monoclinic HfSe₆Zr in No. 6 | r2SCAN+rVV10 | energy above hull (E_hull) 0.0 meV per atom | atomization energy per atom 4.82 eV per atom | density 6.47 g/cm^3 | formation energy per atom including spin-orbit coupling -1.205 eV per atom
orthorhombic Br₂ClU in No. 63 | r2SCAN+rVV10 | electron effective mass along the a axis 0.29 m0 | electron effective mass along b 1.3 m0 | m_e* along c 1.9 m0
monoclinic Br₂Cl₄Na₂Pu in No. 12 | r2SCAN+U | calculated E_g^dir 1.06 eV | calculated E_g (with SOC) 1.08 eV
tetragonal LaPt₂Zn₂ in No. 139 | r2SCAN (remark: metallic, and in good metals electrons carry most of the heat) | κ_el at 300 K from the Wiedemann–Franz relation 37 W/(m K) | bulk/shear modulus ratio 5.42 | longitudinal acoustic velocity 3.59 km s⁻¹ | shear sound velocity 1.38 km s⁻¹ | average speed of sound 1.56 km s⁻¹ | θ_Debye 173 K | minimum lattice contribution to the thermal conductivity 0.49 W/(m K)
Tl3B3S10 in P-1 | r2SCAN | electron effective mass m_n* (density of states) 0.97 m0 | CB effective density of states at 300 K 2.4e+19 per cm³ | ΔE to next CB 0.11 eV | m_h* 2.3 m0 | hole DOS effective mass 3.1 m0 | hole effective density of states (Nv) at 300 K 1.4e+20 per cm³
SnGe2S6 in C2/c | r2SCAN+rVV10 | elastic tensor component C46 5.6 GPa
tetragonal BiHf₂InPd₂ in No. 122 | r2SCAN shifted to the HSE06 gap + SOC | ordinary refractive index at 589 nm 4.80 | refractive index at 589 nm for light polarized along c 5.01
orthorhombic Au₂S₃Sn in No. 36 | HSE06 | calculated E_g^dir 2.02 eV | calculated E_g (with SOC) 1.92 eV | calculated direct band gap with SOC 1.95 eV
orthorhombic Bi₂O₇Sr₂ in No. 74 | r2SCAN | G 65.0 GPa | Young's modulus 165 GPa | Poisson's ratio 0.27 | density 7.03 g/cm^3 | bulk modulus 117 GPa | universal anisotropy index A^U 0.16
Ni in R-3m | r2SCAN | Ni 3d PDOS per atom integrated over occupied states 8.8 | Ni 3d-band center vs. E_F (occupied states) -2.41 eV
monoclinic Cs₂O₅Rb₄Zn₂ in No. 12 | r2SCAN | E_f -1.38 eV per atom
tetragonal Ca₂Pd₄Sb₃Sn in No. 115 | r2SCAN | color coordinate L* 76 | CIELAB red-green coordinate a* 4 | yellowness (b*) 29 | CIELAB chroma C* 29
triclinic C₃₂H₂₂Cl₂N₂O₄Pd in No. 2 | r2SCAN+rVV10 | calculated bandgap 1.95 eV
wolframite-type MgWO4 in P2/c | r2SCAN | electron effective mass along b 1.9 m0 | electron effective mass along a direction 11° from [001] 2.8 m0 | effective electron mass at 11° to the a* axis 5.8 m0
tetragonal EuGeN₂ in No. 122 | r2SCAN | electron effective mass m_n* (density of states) 0.20 m0 | CB effective density of states at 300 K 2.2e+18 per cm³ | splitting between the lowest CB and the next like-spin CB 0.23 eV | separation between the spin-up and spin-down conduction band minima 0.36 eV | m_h* 23 m0 | hole DOS effective mass 11 m0
monoclinic KCr(C₂O₄)₂·2H₂O in No. 12 | r2SCAN+U | K 3p PDOS per atom integrated over occupied states 6.0 | centre of gravity of the occupied K 3p states with respect to the top of the valence band -11.13 eV | Cr 3d PDOS per atom integrated over occupied states 4.1 | centre of gravity of the occupied Cr 3d states with respect to the top of the valence band -2.15 eV | H 1s PDOS per atom integrated over occupied states 0.4 | centre of gravity of the occupied H 1s states with respect to the top of the valence band -7.86 eV